compound  space group  case  theory  remark  substitution energy [eV]
MoN2  P-6m2  Se substituting for N, 1 in 36  HSE06  -  5.3
alpha-calcium difluoride  -  point defect Pb_Ca, 1 in 16  vdW-DF3-opt1  -  5.3
tetragonal Nb5Te4  I4/m  point defect Rh_Nb (12-fold site), 1 in 15  SevenNet-l3i5 (machine-learned potential)  doubtful  -0.1
rhombohedral Al3Cu  R-3m  point defect Hg_Al (site 1 of 4), 1 in 24  OFR2  doubtful: it includes the strain energy of another functional's geometry  0.7
SiC2N4  Pn-3m  Au substituting for Si, 1 in 8  r2SCAN  -  10.6
trigonal Pt2SSe7Zr2  P3m1  point defect Sb_Se (site 3 of 7), 1 in 21  optB88-vdW  doubtful: it includes the strain energy of another functional's geometry  2.4
triclinic CN5Nb4Ti2  P1  point defect B_N (site 1 of 5), 1 in 15  PBEsol  -  1.8
Bi3InS6  Cm  Sb substituting for Bi (site 3 of 3), 1 in 9  HSE06  doubtful: it includes the strain energy of another functional's geometry  0.3
trigonal Hf3S3Se7Ta2  P3m1  point defect Sb_Se (site 4 of 7), 1 in 21  r²SCAN+SOC  doubtful: it includes the strain energy of another functional's geometry  2.8
triclinic Co2Sn13  P-1  point defect Pb_Sn (site 1 of 7), 1 in 26  PBEsol  -  0.4
orthorhombic AgCa2Ga6Sn  C222  point defect Ti_Ca, 1 in 6  PBEsol  -  2.6
orthorhombic Au4Si3Sr2Zn  C222  point defect Ge_Si (5-fold site), 1 in 9  SOGGA11  doubtful: it includes the strain energy of another functional's geometry  -0.2
hexagonal PtSi3Y2  P6/mmm  point defect Co_Pt, 1 in 4  PET-OMat-S (machine-learned potential)  -  1.2
monoclinic Au2Pt7Sr3  C2/m  point defect Ag_Au, 1 in 6  r²SCAN+SOC  doubtful: it includes the strain energy of another functional's geometry  0.3
AgBO2  C2/m, #12  zinc on the boron site, on 1 of 8 sublattice sites  r2SCAN  -  4.9
monoclinic MgSSeZn  Cm  point defect Al_Zn (site 1 of 3), 1 in 9  HSE06  doubtful: it includes the strain energy of another functional's geometry  1.5